First-principles data

[r2SCAN] ZrNi2Si2 [I4/mmm], Mg substituting for Ni, 1 in 10: ΔE_sub = 1.80 eV
[PBEsol] K2MnI5 [No. 107]: computed energy of the lowest unoccupied state relative to the highest occupied state = 0.469 eV
[HSE06] MgBe3Cd2Se6 [No. 1]: computed energy gap = 3.04 eV
[r2SCAN] CaCoO2 [No. 65] (remark: doubtful): formation energy per atom = -2.03 eV atom⁻¹
[r²SCAN+rVV10] Ru2NiAg [No. 65], substitutional In impurity at the Ag site (In_Ag), 1 in 9: density of states N(E) averaged over approximately EF ± 0.4 eV = 1.337 states/eV per atom
[HSE06] La2NiN2 [No. 139], neutral Ni antisite on the N site (Ni_N), 25-atom cell: density of states N(E) averaged over approximately EF ± 0.4 eV = 0.127 states/eV per atom
[r2SCAN] K2PdF4 [P4/mmm], O substituting for F, 1 in 16: total spin magnetic moment of the cell = 1 Bohr magnetons, highest spin magnetic moment among all atomic sites = 0.559 Bohr magnetons
[MACE-MPA-0 (machine-learned potential)] Au3GaSn (010) [No. 11], 8.4 Å film: surface energy per unit area = 0.58 J m⁻²
[vdW-DF-cx] CrAlSe3 [No. 36] (remark: doubtful: it includes the strain energy of another functional's geometry): formation energy per atom = -0.67 eV atom⁻¹
[r2SCAN] In4GaP3As2 (100) [No. 44], 4.1 Å film: mean nearest-neighbour (NN) spacing = 2.443 Å, film thickness measured between the outermost atomic centers = 2.929 Å, shortest interatomic distance = 2.285 Å
[r²SCAN+SOC] Nb4AlC2P (11-20) [No. 187], 7.9 Å film: density of states N(E) averaged over approximately EF ± 0.2 eV = 0.634 states/eV per atom
[r²SCAN+rVV10] LaPdNiSb2 [No. 129]: volume per atom = 21.1 Å³/atom
[HSE06] Ba4GeP [No. 70], substitutional Si impurity at the Ge site (Si_Ge), 1 in 4 (remark: doubtful: it includes the strain energy of another functional's geometry): ΔE_sub = 0.52 eV
[optB88-vdW] CaLaAg4Si4 [No. 123]: density of states N(E) averaged over approximately EF ± 0.4 eV = 0.287 states/eV per atom
[r2SCAN] SrCu2SiS4 (100) [No. 121], 12.3 Å film: computed energy gap = 1.80 eV; vs measured: bulk SrCu2SiS4 (trigonal): band gap 3.4 eV
[r2SCAN] RbPS3 [Immm], (110) surface, 5.4 Å film: E_vac − E_VBM = 5.48 eV